* a Ge dangling bond (backed by two Si and one Ge) with added F near the interface of SiO2 on relaxed Si0.75Ge0.25(001), 1.4 Å into the Si0.75Ge0.25 from interface 1: r²SCAN (remark: one site in one model; shallow levels aren't counted; a lower structure may be missing) stable charge state for E_F from E_V to E_C in Si0.75Ge0.25 0.00 e